Simulation summary

Within r2SCAN+rVV10, a slab model of the antipolar orthorhombic Pbca HfO$_{2}$ (001) surface (free-standing, 6 cation layers) (indices based on a 10.0 × 5.2 × 5.0 Å unit cell, -3% in-plane biaxial strain, no adsorbates) (remark: the same calculation in HSE06 missed its lab check; the k-mesh can miss a band edge) is found to have an ionisation energy (from the bulk band edge, mean of both faces) of 7.34 eV.
Within one-shot HSE06 on r2SCAN+rVV10 orbitals and geometries, an unsupported (100) nanosheet comprising 3 cationic layers of m-Hf$_{0.5}$Zr$_{0.5}$O$_{2}$ (P21/c) (interleaved Hf and Zr atomic planes, adsorbate-free) (remark: this method missed its lab check; it may have no barrier to the lower form; only metastable; the k-mesh can miss a band edge) is found to have an ionisation energy (from the bulk band edge, face with the higher vacuum level) of 8.72 eV and an ionisation energy (from the bulk band edge, face with the lower vacuum level) of 7.56 eV.
a free-standing (100) slab of tetragonal (P42/nmc) ZrO$_{2}$ with 8 cation layers (hkl in the 3.6 × 3.6 × 5.2 Å cell setting, 1 NH$_{3}$/37 Å² adsorbed on each face) was studied in r2SCAN+rVV10 (remark: the same calculation in HSE06 missed its lab check; it may have no barrier to the lower form; sensitive to the arrangement of H; only metastable; the k-mesh can miss a band edge), where its ionisation energy (from the bulk band edge, face with the higher vacuum level) equals 7.33 eV and its ionisation energy (from the bulk band edge, face with the lower vacuum level) equals 6.39 eV.